Simulation summary

## AlSiS3 (space group R-3), temperature: 300
r²SCAN+rVV10 results
lattice thermal conductivity along c at 300 K by the Boltzmann equation in r2SCAN: 2.69 W/(m K)

## HgAlSbTe (space group R3m)
r²SCAN+rVV10 results
computed band gap: 0.59 eV

## TiCoB4 (space group Pbam)
r²SCAN results
energy of formation: -0.53 eV per atom

## MgZn2Sb3 (space group P2_1/c)
r²SCAN results
net moment: 0.00 μB per atom

## MgHfTaN3 (space group P-6m2)
r²SCAN results
shear modulus: 158 GPa
Young's modulus: 388 GPa

## Zr3TiN4 (space group R-3m)
r²SCAN, from the optical spectrum results
plasma energy of the free electrons: 7.05 eV

## D03 Fe3Be (space group Fm-3m)
r²SCAN results
net moment: 1.91 μB per atom

## Ga2GeAs2 (space group Imm2), (010) facet
r²SCAN+rVV10 results
surface energy: 0.84 J/m²

## Rb2SnTe4 (space group P2_1/c), (11-2) facet
r²SCAN+rVV10 results
remark: perhaps lowered by a distortion
surface energy: 0.23 J/m²

## LaLuV2O6 (space group P2_1)
r²SCAN+U results
shear modulus: 61 GPa
Young's modulus: 166 GPa

## Sb3Te2 (space group R-3m), (01-18) facet
r²SCAN+rVV10 results
surface energy: 0.40 J/m²

## Bi2Ru2O7 (space group Fd-3m), gap: HSE06, wavelength: 248, period: 100, width: 30, height: 150
r²SCAN, with independent particles results
film's refractive index n at 248 nm: 2.79
film's extinction coefficient k at 248 nm: 1.36

## Co2Si-type Sr2Ge
r²SCAN results
lattice thermal conductivity along c at 600 K by the Boltzmann equation in r2SCAN: 0.75 W/(m K)

## Ti5ON4 (space group C2/m)
isotropic Eliashberg theory in r²SCAN results
superconducting temperature by isotropic Eliashberg theory: 13.3 K

## HfVP (space group Pnma), spin-orbit: if heavy
the Boltzmann equation for a metal (on r²SCAN's electron-phonon coupling, with PBEsol's spin-orbit correction) results
phonon-limited resistivity at 300 K: 43.96 μΩ cm
phonon-limited resistivity at 300 K along the best direction in r2SCAN, with any correction for spin-orbit coupling: 40.06 μΩ cm
ratio of the highest to the lowest resistivity by direction in r2SCAN, with any correction for spin-orbit coupling: 1.34
mean free path of electrons at 300 K: 6.1 nm
Drude lifetime of the electrons at 300 K in r2SCAN, with any correction for spin-orbit coupling: 16.4 fs
resistivity at 300 K of a square wire 8 nm wide in r2SCAN, with any correction for spin-orbit coupling: 67.1 μΩ cm

## ThAsH (space group P-6m2)
r²SCAN results
shear modulus: 69 GPa
Young's modulus: 170 GPa

## CdSb2 (space group I4_122)
r²SCAN+rVV10 results
bulk modulus: 36 GPa

## BaZrSb2O6 (space group P-3m1)
r²SCANh results
volume: 20.9 Å³ per atom

## ThPo5 (space group Cmcm)
r²SCAN+D4 results
volume: 42.1 Å³ per atom

## BaLaNb2O3N3 (space group P1)
r²SCAN with the gap of HSE06, with independent particles results
highest principal refractive index at 633 nm: 2.94

## WMo2Se2S4 (space group R3m)
HSE06+D3 results
net moment: 0.00 μB per atom

## Mg3B5C (space group R32)
r²SCAN results
volume: 9.1 Å³ per atom

## Zn4GeAs2S3 (space group I-4m2)
r²SCAN results
density: 4.64 g/cm³
energy above competing phases: 26 meV/atom
cohesive energy: 3.09 eV/atom

## Na2PtO2 (space group Immm)
HSE06 results
computed least direct gap: 3.26 eV